First-principles data

| crystal | space group | theory | vacuum-level shift from one side of a freestanding layer to the other [eV] |
|---|---|---|---|
| BiGeTe3 | P-31m | vdW-DF-cx | 0.00 |
| 1T-zirconium(IV) sulfide | - | r2SCAN+D4 | 0.00 |